Computed values

PBEsol predicts that a film with its surfaces parallel to the (101̄1) planes of Al7 Ta6 (~13 Å thick, outermost Al replaced by Si) has a mean NN distance of 2.618 Å, a separation of the outermost nuclei along the surface normal of 12.38 Å and a nearest-neighbour distance from a substitution site to the rest of the slab of 2.637 Å.
r2SCAN predicts that the (100) surface of Au1 Zr8 (I4/mmm) (film 9.5 angstroms in thickness) has a mean NN distance of 2.975 Å, a z_max − z_min of the slab's atomic positions of 7.811 Å and a closest atom–atom distance of 2.767 Å.
r2SCAN gives the (112̄0) surface of Co2 Ni3 Pt2 (R3̄m) (film 3.9 angstroms in thickness) a mean NN distance of 2.408 Å, a z_max − z_min of the slab's atomic positions of 2.740 Å and a closest atom–atom distance of 2.239 Å.
r2SCAN gives the (100) surface of Ba1 Ga1 (I4/mmm) (film 3.7 angstroms in thickness) a mean NN distance of 2.933 Å, a z_max − z_min of the slab's atomic positions of 2.550 Å and a closest atom–atom distance of 2.456 Å.
r2SCAN gives the (101̄0) surface of As1 Pt1 (P6₃/mmc) (film 6.7 angstroms in thickness) a mean NN distance of 2.551 Å, a z_max − z_min of the slab's atomic positions of 5.326 Å and a closest atom–atom distance of 2.530 Å.
r2SCAN gives the (100) surface of Nb1 Sc1 Si1 (I4/mmm) (film 3.8 angstroms in thickness) a mean NN distance of 2.627 Å, a z_max − z_min of the slab's atomic positions of 2.241 Å and a closest atom–atom distance of 2.602 Å.
r2SCAN gives the (010) surface of P1 Pd1 Sc1 (Pnma) (film 7.6 angstroms in thickness) a mean NN distance of 2.478 Å, a z_max − z_min of the slab's atomic positions of 5.838 Å and a closest atom–atom distance of 2.346 Å.
r2SCAN predicts that the (110) surface of In3 Se4 (C2/m) (film 11.4 angstroms in thickness) has a mean NN distance of 2.667 Å, a z_max − z_min of the slab's atomic positions of 10.52 Å and a closest atom–atom distance of 2.605 Å.
r2SCAN gives the (110) surface of Cu1 Ir1 Pd1 Ti1 (F4̄3m) (film 8.5 angstroms in thickness) a mean NN distance of 2.557 Å, a z_max − z_min of the slab's atomic positions of 6.825 Å and a closest atom–atom distance of 2.517 Å.
HSE06 predicts that the (001) surface of Br6 K2 V1 (C2/m) (film 11.8 angstroms in thickness) has a mean NN distance of 2.670 Å, a z_max − z_min of the slab's atomic positions of 9.546 Å and a closest atom–atom distance of 2.389 Å.
r2SCAN predicts that the (110) surface of Al1 Nb2 Ta1 (P4/mmm) (film 9.5 angstroms in thickness) has a mean NN distance of 2.767 Å, a z_max − z_min of the slab's atomic positions of 7.775 Å and a closest atom–atom distance of 2.716 Å.
r2SCAN gives the (10-10) surface of Ti4Ru (R-3m) (8.9 Å film) a mean NN distance of 2.541 Å, a z_max − z_min of the slab's atomic positions of 7.983 Å and a closest atom–atom distance of 2.329 Å.
HSE06+D3 predicts that a two-dimensional structure of Hf4 Se9 Sn1 Te1 (Cm) (1-layer slab) has a mean NN distance of 2.667 Å, a separation of the outermost nuclei along the surface normal of 3.591 Å, a length of lattice vector a of 3.779 Å and a lattice parameter b of 32.81 Å.
r²SCAN+D3(BJ) predicts that a sheet of InGaSe3 (C2/m) (1 layer) has a mean NN distance of 2.469 Å, a separation of the outermost nuclei along the surface normal of 8.522 Å, a length of lattice vector a of 3.836 Å and a lattice parameter b of 13.24 Å.
PBEsol predicts that the (101̄0) surface of Ir1 Np1 Sn1 (P6̄2m) (film 19.0 angstroms in thickness) has a mean NN distance of 2.772 Å, a z_max − z_min of the slab's atomic positions of 17.38 Å and a closest atom–atom distance of 2.664 Å.
PBEsol gives the (100) surface of Ag1 I4 Li2 Na1 (I4̄2m) (film 6.6 angstroms in thickness) a mean NN distance of 2.713 Å, a z_max − z_min of the slab's atomic positions of 6.444 Å and a closest atom–atom distance of 2.607 Å.